Calculated properties

ferroelectric lithium tantalate, tungsten dopant on a tantalum site by DD-RSH-CAM (remark: this charge state isn't settled) → nearest-neighbour distance dNN of W (neighbour: O), charge +1 1.82 angstrom, Δr(W) from the lattice site, q = +1 0.01 angstrom, nearest-neighbour distance dNN of W (neighbour: O), charge 0 1.82 angstrom, Δr(W) from the lattice site, q = 0 0.05 angstrom, nearest-neighbour distance dNN of W (neighbour: O), charge -1 1.96 angstrom, Δr(W) from the lattice site, q = -1 0.07 angstrom
the gas-phase ion-pair formation e⁻ + SeO → Se⁺ + O⁻ + e⁻ by r²SCAN-D4//ωB97X-D3(BJ) (remark: not checked against measurements) → thermochemical threshold Eth(0 K) 12.95 eV
the aqueous equilibrium [MoO2(C6H5O2)(OH)(H2O)] + C6H6O2 ⇌ [MoO2(C6H5O2)2] + 2 H2O, ligand, in any protonation state: catecholate by PBE0-D3(BJ)/SMD//B3LYP-D4 with no outer waters (remark: not checked against measurements, and ωB97M-V/SMD's mean absolute error on binding constants is 8.1 log units) → log K value for the reaction at 25 °C 0.8
amorphous indium gallium zinc oxide with an atomic ratio of In:Ga:Zn = 4:1:1, In atom (neighbours O at 2.13, 2.13, 2.18, 2.21 and 2.23 Å; H at 1.86 Å; nearest metal Ga at 3.13 Å; 1.86 Å from the defect) at an O vacancy holding one H (charge -1; as H on metal; the missing O was bonded to 3 In and 1 Ga; nearest metals In at 1.6 Å, In at 1.7 Å, In at 2.5 Å, In at 3.3 Å and In at 3.4 Å) by r²SCAN (remark: such values missed their lab check, which had only other elements; a learned potential made the glass; it may ionize in a larger cell; metals trap two of the electrons, and in HSE06 such forms are almost never as stable as charge +1; the sign means little, as η is near 1) → indium-115 quadrupolar coupling C_Q -113 MHz, quadrupolar asymmetry parameter ηQ 0.94
gaseous MoCpH(CO)2, name: dicarbonyl(cyclopentadienyl)hydridomolybdenum by PBE0-D3(BJ)//ωB97X-D3(BJ) (remark: not checked against measurements; a ground state's spin is unsure) → vertical ionization energy 7.47 eV, ionization energy (adiabatic) 7.19 eV, vertical electron affinity (VEA) 1.39 eV, electron affinity (adiabatic) 1.82 eV
strontium–mercury neutral-atom pair in isolation, lowest-energy state found, classical scattering from the repulsive branch, Hg incident on Sr at rest, as a function of laboratory energy by scalar-relativistic r²SCAN (remark: not checked against measurements) → nuclear stopping power per unit atomic number density at 329 eV 755 eV Å², nuclear stopping power per unit atomic number density at 987 eV 1440 eV Å², nuclear stopping power per unit atomic number density at 3289 eV 2770 eV Å², nuclear stopping power per unit atomic number density at 9868 eV 4560 eV Å²
HfO2 in the tetragonal P42/nmc structure with Mg replacing 3.12% of the cations, charge-balanced by vacancies on 1.56% of the O sites, lattice-matched to the polar phase's (001) plane under +1% biaxial strain, own minimum-energy orientation, cation disorder from a single Hf31MgO63 SQS by HSE06 on r²SCAN+rVV10 geometries (remark: not checked against measurements; the tetragonal cell is distorted, and is tetragonal only on average) → computed energy gap (counting any defect levels) 5.8 eV
hexagonal Ru (ruthenium) in P63/mmc, exchange of a solute Rh atom with a neighboring Ru vacancy, hop length 2.7 Å, hop vector (1, 1, 0) in units of the lattice vectors a, b, c by LAK + a wind-force scattering model (remark: the same calculation in r2SCAN missed its lab check; the calculated sign isn't robust; its sign is often wrong in transition metals) → electromigration wind-force coefficient K, Z*_wind × ρ, with j parallel to the jump vector (negative = force in the direction of electron flow) 2 μΩ·cm
a 4-atom Mo cluster on Ir(111), unreacted with the surface by RPBE (remark: the same calculation in r2SCAN+rVV10 missed its lab check; rests on an intact structure that is metastable against reacting with the surface) → energy of the heaped or upright form less the flat-lying form 1.24 eV
gas-phase dissociative electron attachment e⁻ + AsCl2(SMe) → AsCl(SMe) + Cl⁻ by CCSD(T)//ωB97X-D3(BJ) (remark: not checked against measurements) → thermochemical threshold Eth(0 K) -0.36 eV
HN(CH3)2(ads) on IrSi(011) (b < a < c setting) with outermost Si layer by RPBE//rev-vdW-DF2 (remark: the same calculation in rev-vdW-DF2 missed its lab check) → adsorption energy E_ads (negative = bound) -0.90 eV, formation energy (gas-phase references: CH4, NH3, H2) 1.29 eV
a-InGaZnO4 (cooling rate 3 K/ps), Ga atom (bonded to 4 O; 3.92 Å from the defect) at an O vacancy holding one H (charge +1; as H on metal; the missing O was bonded to 2 In and 1 Zn; nearest metals Zn at 1.8 Å, In at 2.1 Å, In at 2.1 Å, Ga at 3.3 Å and Zn at 3.5 Å) by r²SCAN (remark: such values missed their lab check; a learned potential made the glass) → C_Q(⁷¹Ga) -13.4 MHz, quadrupolar asymmetry parameter ηQ 0.78
α-cristobalite SiO2(101) with 4.9 single silanols per nm², band of the Si-O stretch of O bonded to Hf and Si (mixed with the Hf-O stretch of O bonded to Hf and Si; one mode per cell) at the reacting site before the step O-HfCl3* + H2S → O-HfCl2(SH)* + HCl (earlier: HfCl4 binds at O-H and loses Cl as HCl), 1.6 nm² cell by rev-vdW-DF2 (remark: not checked against measurements) → IR intensity per cell with the field normal to the surface 330 km/mol
reaction SiH2I2* → SiHI2* + H* on Si-terminated CoSi2(111) precovered with 4.0 (Cp) per nm², 1.49 nm² surface supercell by harmonic transition-state theory on r²SCAN+rVV10//rev-vdW-DF2 (remark: the same calculation in rev-vdW-DF2 missed its lab check on clean surfaces' barriers) → log10(kf/s⁻¹) at 200 °C 4.0, log10(kf/s⁻¹) at 300 °C 5.6, log10(kf/s⁻¹) at 400 °C 6.7, log10 γ (reaction probability per gas-phase collision with the surface, no blocking by the layer, 300 °C) -6.4
gas-phase reaction Hf(CH3O)3Cp + HOSiH2OSiH2OH → Hf(OSiH2OSiH2OH)(CH3O)3 + CpH, second reactant: a molecular model of a pair of neighbouring silanols; surface modeled: silica by ωB97X-D3(BJ) → internuclear separation of the reacting Hf–C bond in the first reactant 2.51 angstrom, first-reactant Mayer bond order for the Hf–C bond that undergoes reaction 1.56, q(Hf) (Hirshfeld, reactant 1) 0.73 e, H-O distance (shorter reacting bond in the second reactant) 0.96 Å, H-O Mayer bond order (shorter reacting bond in the second reactant) 0.94, H-O distance (longer reacting bond in the second reactant) 0.97 Å
one Rh atom on free-standing monolayer 1T-TiS2 with two S vacancies, one in each face and as close as they can be by r²SCAN+rVV10 (remark: this method missed its lab check; includes a lasting relaxation of the sheet; the empty opening is metastable) → depth of the deepest binding site below the free-atom energy (positive if bound) 5.08 eV, transition-state energy relative to the isolated atom, for passage through the sheet -4.35 eV, energy of the Rh atom at its global minimum site, bulk Rh as reference 0.71 eV, formation energy of the pass-through transition state, referenced to bulk Rh 1.44 eV, energy of the lowest-energy site referenced to the adatom on the pristine sheet -0.47 eV, transition-state energy for passing through the sheet, relative to an adatom on the pristine sheet 0.25 eV
amorphous indium gallium zinc oxide with an atomic ratio of In:Ga:Zn = 1:1:2, O atom (bonded to 1 In, 1 Ga and 2 Zn; 3.44 Å from the defect) at an O vacancy holding two H (charge 0; as two H on metals; the missing O was bonded to 3 In and 1 Zn; nearest metals In at 2.1 Å, Zn at 2.3 Å, In at 2.5 Å, In at 2.6 Å and Zn at 3.4 Å) by r²SCAN (remark: not checked against measurements; a learned potential made the glass; includes a lasting rearrangement of the glass; with the core hole its sign may differ) → initial-state O 1s core-level binding energy shift relative to the O average in the defect-free film 0.43 eV, O 1s binding energy shift in the initial-state approximation, relative to the same atom without the defect -0.20 eV
the reaction CH3CHCH* → CH2CHCH* + H* on Si-terminated tetragonal MoSi2(112) by r²SCAN+rVV10//rev-vdW-DF2 (remark: not checked against measurements) → reaction energy for separately adsorbed reactants and products -0.49 eV
Cl adatom on clean RuO2(110), adsorbate loading of 0.85 per nm² by vdW-DF2 (remark: the same calculation in r2SCAN+rVV10 missed its lab check) → adsorption energy (negative if bound) -2.54 eV, adsorption energy E_ads, with ½ E(Cl2) as the adsorbate reference -1.41 eV
Ge–Si bond cleavage in GeH2(SiH3)-SiH3 (a cluster model of SiGe) by HF2⁻ in aqueous solution, microsolvated by 3 additional H2O, c(etchant) = 1 mol/L, direct path without an adduct by r²SCAN-D4/SMD//B3LYP-D4 (remark: this method missed its lab check; ωB97M-V's barriers for Ge and SiGe are far above those from measured etch rates) → Δ‡G at 25 °C (greatest increase from the reactants or any preceding local minimum) 157.7 kJ/mol, per-bond log10 TST rate (rate in s⁻¹) for 1 M etchant at T = 25 °C -14.8
amorphous In-Ga-Zn oxide (In:Ga:Zn = 2:3:1), O atom (bonded to 2 In and 1 Ga; 3.78 Å from the defect) at interstitial H (charge +1; as a hydroxyl; nearest metals Ga at 2.4 Å, In at 2.4 Å, Zn at 2.5 Å, Ga at 2.6 Å and Ga at 2.9 Å) by r²SCAN (remark: not checked against measurements; a learned potential made the glass; without the cell's charged background, about 0.2 eV higher per unit of positive charge; with the core hole its sign may differ) → initial-state O 1s core-level binding energy shift relative to the O average in the defect-free film -0.01 eV, O 1s binding energy shift in the initial-state approximation, relative to the same atom without the defect 0.21 eV
gaseous TiF4(PH3), name: tetrafluoro(phosphine)titanium by binary-encounter-Bethe (BEB) theory on Hartree-Fock orbitals with an ωB97M-V threshold (remark: not checked against measurements; Hartree-Fock's electronic state may differ from DFT's) → electron-impact TICS at 12 eV 0.0687 Å², electron-impact TICS at 15 eV 0.407 Å², electron-impact TICS at 20 eV 1.75 Å², electron-impact TICS at 30 eV 5.16 Å², electron-impact TICS at 50 eV 8.51 Å², electron-impact TICS at 70 eV 9.77 Å²
polar orthorhombic (Pca21) ZrO2 with Ce on 12.5% of the cation sites, (001) film at 0% biaxial strain, one quasi-random Zr28Ce4O64 cell, single domain, axis 1 the long one and 3 along the polarization as counted from fluorite by GGA-PBEsol (remark: not checked against measurements) → piezoelectric coefficient e33 -1.65 C/m², piezoelectric coefficient e31 -1.27 C/m², piezoelectric coefficient e32 -1.63 C/m², piezoelectric coefficient e15 -0.15 C/m², piezoelectric coefficient e24 0.78 C/m²
gas-phase reaction SiH2Br2 → SiHBr2 + H by r²SCAN-D4//PBE0-D3(BJ) (remark: not checked against measurements) → reaction enthalpy at 298 K 354.0 kJ/mol